Q: What does harmonic transition-state theory on optB88-vdW//rev-vdW-DF2 give for CH₃CHO* → CH₃CO* + H* on Ir(211) (remark: the same calculation in rev-vdW-DF2 missed its lab check on barriers)?
A: The log10 of the forward rate constant in s⁻¹ (200 °C) is 12.7, the log10 of the forward rate constant in s⁻¹ (300 °C) is 12.7, the log10 of the forward rate constant in s⁻¹ (400 °C) is 12.7, the log10 of the backward rate constant in s⁻¹ (300 °C, per site at unit coverages) is 4.5 and the log10 of the reaction probability per collision from the gas (300 °C) is 0.0.